{"compound": "MgCd4Se3Te2", "space_group": "R3m", "method": "AM05", "directionally averaged hole effective mass (harmonic mean) [m₀]": 0.227}
{"compound": "YScO4", "space_group": "Cm", "method": "SOGGA", "directionally averaged hole effective mass (harmonic mean) [m₀]": 1.874}
{"compound": "Ga2AlP2N", "space_group": "Cm", "method": "DFT (PBEsol)", "directionally averaged hole effective mass (harmonic mean) [m₀]": 0.484, "G_Hill [GPa]": 59.80, "E_VRH [GPa]": 150.8, "Poisson's ratio ν_H in the Hill approximation": 0.261, "empirically estimated Vickers hardness [GPa]": 9.030}
{"compound": "Mg2Cd4S3Se3", "space_group": "Cm", "method": "DFT (r2SCAN)", "remark": "doubtful", "directionally averaged hole effective mass (harmonic mean) [m₀]": 0.613}
{"compound": "LaLuO3", "space_group": "Pmn21", "method": "DFT (r2SCAN)", "directionally averaged hole effective mass (harmonic mean) [m₀]": 3.435, "highest Gamma-point phonon wavenumber of the calculated cell [cm⁻¹]": 598.0, "energy of mixing ΔE_mix (reference states: La2O3 and Lu2O3, both in space group Pnma) [meV/atom]": 65.10}
{"compound": "In3GaAl2As6", "space_group": "P3m1", "method": "r2SCAN+D4", "directionally averaged hole effective mass (harmonic mean) [m₀]": 0.140}
{"compound": "SrCdSn2O6", "space_group": "R3", "method": "DFT-LDA", "directionally averaged hole effective mass (harmonic mean) [m₀]": 1.972, "highest Gamma-point phonon wavenumber of the calculated cell [cm⁻¹]": 630.4}
{"compound": "Ba2HfPtO6", "space_group": "Fm-3m", "method": "DFT (PBEsol)", "remark": "doubtful", "directionally averaged hole effective mass (harmonic mean) [m₀]": 1.921}
{"compound": "Ag2TeBr6", "space_group": "R-3", "method": "rVV10", "remark": "doubtful", "directionally averaged hole effective mass (harmonic mean) [m₀]": 0.981}
{"compound": "K2PtF6", "space_group": "Fm-3m", "method": "vdW-DF2", "directionally averaged hole effective mass (harmonic mean) [m₀]": 4.787, "G_Hill [GPa]": 11.29, "E_VRH [GPa]": 29.88, "elastic stiffness constant C11 [GPa]": 43.83, "elastic stiffness constant C12 [GPa]": 20.51}
{"compound": "TiSi3C4", "space_group": "P-4m2", "method": "mBEEF", "directionally averaged hole effective mass (harmonic mean) [m₀]": 0.642}
{"compound": "MgCd4Se2Te3", "space_group": "R3m", "method": "r2SCAN+rVV10", "directionally averaged hole effective mass (harmonic mean) [m₀]": 0.298}
{"compound": "Be2CdZnSe4", "space_group": "R3m", "method": "MS-PBEl", "directionally averaged hole effective mass (harmonic mean) [m₀]": 0.474}
{"compound": "InScGaY2N5", "space_group": "Cm", "method": "DFT (r2SCAN)", "remark": "doubtful", "directionally averaged hole effective mass (harmonic mean) [m₀]": 3.636}
{"compound": "KRbI2O6", "space_group": "Pm", "method": "DFT (PBEsol)", "directionally averaged hole effective mass (harmonic mean) [m₀]": 0.524, "highest Gamma-point phonon wavenumber of the calculated cell [cm⁻¹]": 763.5}
{"compound": "Cd2Mg3ZnO6", "space_group": "P1", "method": "hybrid DFT (HSE06)", "remark": "doubtful", "directionally averaged hole effective mass (harmonic mean) [m₀]": 1.126}
{"compound": "SrAgI2Br", "space_group": "C2", "method": "DFT (PBEsol)", "directionally averaged hole effective mass (harmonic mean) [m₀]": 2.239, "G_Hill [GPa]": 7.95, "E_VRH [GPa]": 21.38, "Poisson's ratio ν_H in the Hill approximation": 0.346, "longitudinal wave velocity of the polycrystalline aggregate [km s⁻¹]": 2.574}
{"compound": "Mg3Zn4Te7", "space_group": "R3m", "method": "r2SCAN+D3(BJ)", "directionally averaged hole effective mass (harmonic mean) [m₀]": 0.350}
{"compound": "TeSe3O8", "space_group": "Ama2", "method": "r2SCAN+D3(BJ)", "remark": "doubtful", "directionally averaged hole effective mass (harmonic mean) [m₀]": 1.465}
{"compound": "KVI3", "space_group": "P63/mmc", "method": "DFT (PBEsol)", "remark": "not the ground state; doubtful: the gap is so narrow that the bands may be inverted", "directionally averaged hole effective mass (harmonic mean) [m₀]": 2.614}
{"compound": "Ca5MgGe2O2", "space_group": "Imm2", "method": "HISS", "directionally averaged hole effective mass (harmonic mean) [m₀]": 0.135}
{"compound": "Cu2CoIrS4", "space_group": "Pm", "method": "r2SCAN+rVV10", "remark": "doubtful", "directionally averaged hole effective mass (harmonic mean) [m₀]": 1.305}
{"compound": "KAlGeO4", "space_group": "I-4", "method": "r2SCAN+D3(BJ)-ATM", "directionally averaged hole effective mass (harmonic mean) [m₀]": 3.626}
{"compound": "Sn2Hg2ZnS5", "space_group": "R3m", "method": "HLE17", "directionally averaged hole effective mass (harmonic mean) [m₀]": 0.459}